DFT results

Task: estimate the PBEsol+SOC result for VSe2 (P42/mnm).
Answer: electronic density of states near the Fermi level (within about 0.2 eV) 0.863 states/eV per atom, highest spin magnetic moment among all atomic sites 0.259 Bohr magnetons and largest absolute orbital contribution to an atom's magnetic moment 0.004 Bohr magnetons

Task: estimate the r²SCAN result for CuZn7 (Fm-3m).
Answer: electronic density of states near the Fermi level (within about 0.2 eV) 0.293 states/eV per atom

Task: estimate the vdW-DF result for CrSi (P213) ((110) biaxial strain, ε∥ = +3%, ε⊥ = 0) (remark: doubtful: the average over energy may be far from the value at the Fermi level itself, and can even change the other way).
Answer: electronic density of states near the Fermi level (within about 0.2 eV) 1.135 states/eV per atom

Task: estimate the mBEEF result for Ba2Rh2Zn (C2/c).
Answer: electronic density of states near the Fermi level (within about 0.2 eV) 0.385 states/eV per atom

Q: What does r²SCAN give for TiSnTaS6 (P3m1) (+0.5% [11-20] uniaxial strain)?
A: The electronic density of states near the Fermi level (within about 0.2 eV) is 0.309 states/eV per atom.

Task: estimate the HSE06 result for U3Si2C2 (I4/mmm).
Answer: electronic density of states near the Fermi level (within about 0.2 eV) 0.333 states/eV per atom, spin polarization P close to the Fermi level 30.28 % and highest spin magnetic moment among all atomic sites 1.726 Bohr magnetons

Q: What does AM05 give for Hf3ZrC3N (Amm2)?
A: The electronic density of states near the Fermi level (within about 0.2 eV) is 0.181 states/eV per atom.

Task: estimate the r²SCAN result for Mn5Fe2Pt3 (P4/mmm) (lattice fixed to that of Mn5Fe2Ni3).
Answer: electronic density of states near the Fermi level (within about 0.2 eV) 0.491 states/eV per atom, spin polarization P close to the Fermi level 62.06 % and highest spin magnetic moment among all atomic sites 3.854 Bohr magnetons

Task: estimate the PBEsol result for In4NPSb2 (R3m) (ε_biax = +1.5% in the (0001) plane).
Answer: electronic density of states near the Fermi level (within about 0.2 eV) 0.157 states/eV per atom, E(ε) − E(0) 3.001 meV per atom and average in-plane normal stress (+ tensile, − compressive) 1.251 GPa

Q: What does WC give for Ba2PdAu3Ga4 (P-4m2)?
A: The electronic density of states near the Fermi level (within about 0.2 eV) is 0.522 states/eV per atom.

Q: What does PBEsol give for UCo4Sn (F-43m) (remark: doubtful)?
A: The electronic density of states near the Fermi level (within about 0.2 eV) is 1.247 states/eV per atom.

Task: estimate the r²SCAN result for HfTi4MoSi4 (P4/m) (-1.2% [110] uniaxial strain).
Answer: electronic density of states near the Fermi level (within about 0.2 eV) 0.443 states/eV per atom, E(ε) − E(0) 1.997 meV per atom and σ_uniaxial (tensile > 0) -3.179 GPa

Task: estimate the rVV10 result for LaVMnP2 (I-4m2) (remark: doubtful).
Answer: electronic density of states near the Fermi level (within about 0.2 eV) 0.772 states/eV per atom, spin polarization P close to the Fermi level 24.87 %, arithmetic mean of the Voigt and Reuss shear moduli 38.13 GPa, Young's modulus (Voigt–Reuss–Hill average) 100.5 GPa, elastic stiffness coefficient c11 128.8 GPa and elastic stiffness coefficient c12 71.26 GPa

Task: estimate the PBEsol result for Ge4SiC (P3m1).
Answer: electronic density of states near the Fermi level (within about 0.2 eV) 0.147 states/eV per atom

Task: estimate the PBEsol result for MnAuCoGe (F-43m).
Answer: electronic density of states near the Fermi level (within about 0.2 eV) 0.944 states/eV per atom, average Fermi velocity 3.152 10⁵ m/s, spin polarization P close to the Fermi level -40.02 % and highest spin magnetic moment among all atomic sites 3.556 Bohr magnetons

Task: estimate the optPBE-vdW result for Ti4C3Pb (R-3m).
Answer: electronic density of states near the Fermi level (within about 0.2 eV) 0.481 states/eV per atom